Computed values

HfO2 (polar orthorhombic, No. 29) doped with Al and Ta on 6.25% and 6.25% of the cation sites respectively, (001) film at 0% biaxial strain, one quasi-random Hf28Al2Ta2O64 cell, single domain, axis 1 the long one and 3 along the polarization as counted from fluorite; DFT-r2SCAN (remark: not checked against measurements); elastic stiffness C11: 307 GPa; elastic stiffness C22: 399 GPa; elastic stiffness C33: 405 GPa; elastic stiffness C23: 131 GPa; elastic stiffness C13: 85 GPa; elastic stiffness C12: 114 GPa
Al3YN4 (Cm), Ga_Y, an ordered alloy, in the growth that favours it most, with chemical potentials relative to the elements of 0 eV for Ga and -2.62 eV for Y; r2SCAN with HSE06 band edges + a polaron self-interaction correction (remark: the host itself is unstable; the chemical potentials are unsure; not checked against measurements); formation energy (charge +1, Fermi level at VBM): -2.61 eV
CoAl (Pm-3m), free-standing 0.42 nm diameter [111] nanowire, 6 atoms per repeat, as Al3Co3; r2SCAN on rescaled PBEsol geometries (remark: this method missed its lab check on elements' work functions); WF: 4.32 eV
migration of the N atom deeper into IrSi at its Si-terminated (011) surface, axes b < a < c, 1.3 N atoms/nm², from its most stable site on the surface to that up to 2.15 Å deep; rev-vdW-DF2 + harmonic transition-state theory (remark: not checked against measurements; a whole plane shifted sideways, so it may depend on the slab's size); log10 k (k in s⁻¹) at 200 °C: -6.9; log10 k (k in s⁻¹) at 300 °C: -3.4; log10 k (k in s⁻¹) at 400 °C: -0.9
amorphous oxide with a metal composition of In:Ga:Zn = 3:1:2, O atom (neighbours Zn at 2.01 Å (which has 4 O), In at 2.14 Å (5 O), In at 2.21 Å (6 O), In at 2.23 Å (5 O)), defect-free, quenched sample 4; r2SCAN ΔSCF (remark: not checked against measurements; a learned potential made the glass); core-electron binding energy shift ΔCEBE of O 1s from the O mean in the defect-free film: 0.27 eV
the reaction BC* → B* + C* on Al-terminated Al3Ta(110); harmonic transition-state theory on r2SCAN+rVV10//rev-vdW-DF2 (remark: the same calculation in rev-vdW-DF2 missed its lab check on barriers); log10 of the forward rate coefficient in s⁻¹ at 200 °C: -11.4; log10 of the forward rate coefficient in s⁻¹ at 300 °C: -7.2; log10 of the forward rate coefficient in s⁻¹ at 400 °C: -4.2; log10 of the reverse reaction rate per site in s⁻¹ at unit coverages and 300 °C: 8.1
amorphous In-Zn oxide (In:Zn = 5:1), In atom (bonded to 5 O at 2.08 to 2.26 Å), defect-free, quenched sample 1; HSE06 on r2SCAN geometries (remark: such values missed their lab check, which had only other elements; a learned potential made the glass); ¹¹⁵In nuclear quadrupole coupling constant (C_Q): 316 MHz
otherwise H-terminated Si(001)-2×1, band of the symmetric Si-H stretch of SiH3 bonded to Ge (one mode per cell) at the reacting site after the step Si2H6(g) → SiH3* + SiH3* (at the two atoms of one dimer (bare Si and bare Ge)), 2.4 nm² cell; rev-vdW-DF2 (remark: the product may have lower forms); harmonic frequency ω: 2130 cm^-1